Simulation summary

hydroxylated m-ZrO2(-111) with 4.5 × 10¹⁴ bridging OH/cm², reaction O-H* + MoCl5 → O-MoCl4* + HCl, surface cell area 1.33 nm² by HSE06-D3(BJ)//r2SCAN+rVV10 (remark: not checked against measurements) => E(adsorbed products) − E(separated reactants) -3.74 eV, overall reaction energy, separated reactants to separated products -3.11 eV, byproduct desorption energy, E_des 0.63 eV
reaction Rh(EtCp)(cod)* + H* → Rh(cod)* + EtCpH* on Rh(111), EtCpH: 1-ethylcyclopentadiene, cod: 1,5-cyclooctadiene by r2SCAN+rVV10//rev-vdW-DF2 (remark: this method puts whole depositions too far uphill; the slab's lower magnetic state isn't used) => surface reaction energy ΔE, each adsorbate in its own cell -1.61 eV
Ru(0001) (clean surface), reaction Ru(dmbd)(CO)3 → Ru(dmbd)(CO)2* + CO* (Ru(dmbd)(CO)3 = tricarbonyl(2,3-dimethylbutadiene)ruthenium) at a full inhibitor layer of aniline (bound by aniline → C6H6N* + ½ H2; 1.9 per nm²), less one molecule per cell,, surface cell area 1.57 nm² by rev-vdW-DF2//r2SCAN+rVV10 (remark: not checked against measurements) => E(adsorbed products) − E(separated reactants) -4.16 eV
bond scission in Mo(NH2)F4* to give MoF4* and NH2* on a β-Mo2N(001) slab terminated by Mo and N atoms by r2SCAN+rVV10//rev-vdW-DF2 (remark: this method puts whole depositions too far uphill; may include the slab's own magnetism) => surface reaction energy ΔE, each adsorbate in its own cell 0.14 eV
Mo(110) with 3.6 Cl/nm² on the terrace, etch step *MoOCl3 + *Cl → MoOCl4(g) (the Mo is an adatom, and takes Cl from the terrace), 1.12 nm² supercell by r2SCAN+rVV10 (remark: not checked against measurements) => ΔE to the separated products 7.35 eV, ΔE_rxn with the product adsorbed in its lowest-energy form found 0.55 eV, ΔE_des of the volatile product from its most stable adsorbed configuration located 6.80 eV
organosilica glass (SiCOH) with Si:CH3 = 3:1 (model composition Si30C10O55H30), reaction Si-CH3 + H2 → Si-H + CH4 of one molecule with one Si-CH3 bond, one bond selected for low ETS, r = 1.84 Å, θ(Si–C–X) = 109°/110°/115°, nearest neighbors of attacked Si: 3 O and 1 C, of leaving C: 3 H and 1 Si by r2SCAN on r2SCAN+rVV10 geometries (remark: the same calculation in r2SCAN+rVV10 missed its lab check on reaction energies; the glass is a bond-switching model) => overall reaction energy from the separated molecule and glass to the reacted glass and gaseous by-product (negative if exothermic) -0.28 eV
reaction Ti(NH2)CpCl3* → TiCpCl3* + NH2* on N/Ti-terminated TiN(100) by rev-vdW-DF2 (remark: this method puts whole depositions too far uphill) => surface reaction energy ΔE, each adsorbate in its own cell 1.24 eV
amorphous Al2O3 with 7.2 OH per nm², reaction O-H* + MoO2Cl2 → O-MoO2Cl* + HCl at a full inhibitor layer of hexamethyldisilazane (bound by SiMe3(NHSiMe3) + H* → SiC3H9* + SiC3H11N; 2.7 per nm²), 1.11 nm² cell by r2SCAN+rVV10 (remark: not checked against measurements; one patch of a glass that a learned potential made; the slab has a lower form) => overall reaction energy, separated reactants to separated products 0.27 eV